splitting of chemisorbed Ru(C6H6) into a ruthenium adatom and adsorbed C6H6 on Ru(10-11) by r²SCAN+rVV10//rev-vdW-DF2 (remark: this method puts whole depositions too far uphill) → reaction energy (each species adsorbed separately) -0.41 eV